{"formula": "a free-standing (111) film of 4 cation layers cut from monoclinic (P21/c) HfO2", "case": "bare", "xc": "r2SCAN+rVV10", "remark": "not checked against measurements", "separation of cation layers 1 and 2 (layer 1 outermost, mean of the two faces) [Å]": 2.804, "separation of cation layers 2 and 3 (layer 1 outermost, mean of the two faces) [Å]": 2.819}
{"formula": "a free-standing (010) film of 6 cation layers cut from monoclinic (P21/c) ZrO2", "case": "at -3% biaxial strain, bare", "xc": "r2SCAN+rVV10", "remark": "not checked against measurements", "separation of cation layers 1 and 2 (layer 1 outermost, mean of the two faces) [Å]": 2.482, "separation of cation layers 2 and 3 (layer 1 outermost, mean of the two faces) [Å]": 2.725, "separation of cation layers 3 and 4 (layer 1 outermost, mean of the two faces) [Å]": 2.657}